First-principles data

PBEsol run on Ni₃Si [Pm3̄m, No. 221], vacant Si site (remark: the same calculation in r2SCAN missed its lab check on diffusion in compounds; uses lower magnetic states in which it wasn't relaxed) finished: E_f,eff (300 °C, stoichiometric composition) = 2.29 eV
r2SCAN run on the Au vacancy on Au-terminated fluorite AuAl2(100), ideal cut, lowest-energy termination (remark: not checked against measurements; its lowest form is 2 × Au vacancy plus Au on Al's site plus Al adatom; this ideal face wouldn't be stable in equilibrium) finished: 300 °C effective formation energy referred to the bulk crystal at stoichiometry = 0.15 eV
PBEsol run on Si adatom on Ni-terminated δ-Ni2Si(100), lowest-energy termination, no surface reconstruction (remark: not checked against measurements) finished: 300 °C effective formation energy referred to the bulk crystal at stoichiometry = 0.56 eV
PBEsol run on Mo adatom on Mo/Si-terminated A15 Mo3Si(100), lowest-energy termination, no surface reconstruction (remark: not checked against measurements) finished: 300 °C effective formation energy referred to the bulk crystal at stoichiometry = 1.37 eV
PBEsol run on atomic Ti adsorbed on the Si/Ti-terminated (110) facet of TiSi (structure type FeB), ideal bulk termination (remark: not checked against measurements; uses lower magnetic states in which it wasn't relaxed; another, rearranged cut of this plane is lower; this ideal face wouldn't be stable in equilibrium) finished: 300 °C effective formation energy referred to the bulk crystal at stoichiometry = 0.90 eV
r2SCAN run on Al₃Ni₅ [Cmmm, No. 65], Al_Ni-V_Ni pair, a < b setting (remark: this method missed its lab check on diffusion in compounds) finished: E_f,eff (300 °C, stoichiometric composition) = 1.44 eV
PBEsol run on the Si vacancy on Pt-terminated I4/mmm Pt2Si(101), ideal cut, lowest-energy termination (remark: not checked against measurements; this ideal face wouldn't be stable in equilibrium) finished: 300 °C effective formation energy referred to the bulk crystal at stoichiometry = 1.96 eV
RPBE run on Si surface vacancy on Fe₂P-structured Pd₂Si(112̄1) with mixed Pd–Si termination, terminating atoms displaced, lowest energy found at the periodicity of the truncated bulk (remark: not checked against measurements; may depend on the cell's size; the crystal distorts easily, so it may depend on the cell) finished: 300 °C effective formation energy referred to the bulk crystal at stoichiometry = 0.69 eV